Q: What does r2SCAN+rVV10 give for Y3AsS3 (Pm-3m)?
A: The net magnetic moment μ is 0.00 μ_B/atom.

Q: What does r2SCANh give for Ni5Mo7O26 (P2)?
A: The net magnetic moment μ is 0.00 μ_B/atom.

Task: estimate the r2SCAN+rVV10 result for CuAu-ordered CuAlSe2 (P-4m2).
Answer: net magnetic moment μ 0.00 μ_B/atom

Task: estimate the r²SCAN result for alpha-Sm2S3 (remark: 4f moments left out).
Answer: net magnetic moment μ 0.00 μ_B/atom

Q: What does r2SCAN+U give for Ni4O(OH)4F2 (P4/mbm)?
A: The net magnetic moment μ is 0.00 μ_B/atom.

Q: What does r²SCAN give for MgCdS2 (P-4m2)?
A: The net magnetic moment μ is 0.00 μ_B/atom.

Task: estimate the optB86b-vdW result for LaY2O3(OH)Se (R-3m).
Answer: net magnetic moment μ 0.00 μ_B/atom

Task: estimate the HSEsol result for CsKLiCuTe2 (P-4m2).
Answer: net magnetic moment μ 0.00 μ_B/atom

Task: estimate the r²SCAN result for hexagonal Mn3Sn (P6_3/mmc).
Answer: net magnetic moment μ 0.00 μ_B/atom

Q: What does r²SCAN give for Sr2Nb2SiO7 (P2_1)?
A: The net magnetic moment μ is 0.00 μ_B/atom.

Task: estimate the r2SCAN+rVV10 result for TlGa(SO4)2F2 (P2_1/c).
Answer: net magnetic moment μ 0.00 μ_B/atom

Q: What does r2SCAN+rVV10 give for Ca3MgSnTe5 (R-3m)?
A: The net magnetic moment μ is 0.00 μ_B/atom.

Task: estimate the r²SCAN result for Ti3Rh2Au2 (I4/mmm) (remark: the magnetic order is undecided).
Answer: net magnetic moment μ 0.22 μ_B/atom

Q: What does r²SCAN give for LaPd3Si (P4mm)?
A: The net magnetic moment μ is 0.00 μ_B/atom.

Q: What does r2SCAN+rVV10 give for LuY5ZrN6F2 (R3m)?
A: The net magnetic moment μ is 0.00 μ_B/atom.

Q: What does r²SCAN give for GaNb3O9 (Pmc21)?
A: The net magnetic moment μ is 0.00 μ_B/atom.

Task: estimate the r2SCAN+rVV10 result for CsTlCaSi4O10 (P-1).
Answer: net magnetic moment μ 0.00 μ_B/atom

Q: What does r²SCAN give for V5O12 (P-1) (remark: the magnetic order is undecided)?
A: The net magnetic moment μ is 0.06 μ_B/atom.

Q: What does r²SCAN give for Li2Te2O5 (P2_1)?
A: The net magnetic moment μ is 0.00 μ_B/atom.

Task: estimate the r²SCAN result for MgCo2N2 (P-3m1).
Answer: net magnetic moment μ 0.00 μ_B/atom

Q: What does r²SCAN give for CsLaV2O7 (P63/mmc)?
A: The net magnetic moment μ is 0.00 μ_B/atom.

Q: What does HSE06 give for CuBe2AlSe4 (I-4)?
A: The net magnetic moment μ is 0.00 μ_B/atom.

Task: estimate the r²SCAN result for Ca7Mg2Te4Se5 (Imm2).
Answer: net magnetic moment μ 0.00 μ_B/atom

Q: What does GGA-PBEsol give for Zr30Ag5In12Ga (I422) (remark: the magnetic order is undecided)?
A: The net magnetic moment μ is 0.17 μ_B/atom.

Task: estimate the r²SCAN result for TlAgMgCdSe4 (P222_1).
Answer: net magnetic moment μ 0.00 μ_B/atom

Q: What does r²SCAN give for HgZn17PdTe18 (Pmn2_1)?
A: The net magnetic moment μ is 0.00 μ_B/atom.

Q: What does r²SCAN give for DySe2 (P4/nmm) (remark: 4f moments left out)?
A: The net magnetic moment μ is 0.00 μ_B/atom.

Task: estimate the r²SCAN result for Al8Sn5N8 (P3m1).
Answer: net magnetic moment μ 0.00 μ_B/atom

Task: estimate the r²SCAN result for RhSi (Pnma).
Answer: net magnetic moment μ 0.00 μ_B/atom

Task: estimate the r²SCAN result for Be4ZrN4 (I4/m).
Answer: net magnetic moment μ 0.00 μ_B/atom

Task: estimate the r²SCAN result for MnAl30SiO48 (P1) (remark: the magnetic order is undecided).
Answer: net magnetic moment μ 0.06 μ_B/atom

Q: What does r2SCAN+rVV10 give for Cu4Sc3Te6 (C2/m)?
A: The net magnetic moment μ is 0.00 μ_B/atom.